DFT results

## Y3InO6 (R-3)
derived from a search for surface states (r2SCAN) results
bulk bandgap retention at the surface with a semilocal functional: 64 %

## BaAg2O2 (I41/amd)
r2SCAN results
{001} Wulff area fraction: 0.0 %

## tetragonal Ag2HgGeSe4 (I-4)
HSE06 results
calculated direct band gap: 0.81 eV

## (010) monoclinic Ca2MgIrO6 surface (P21/c)
r2SCAN results
valence band maximum below the vacuum level: 5.7 eV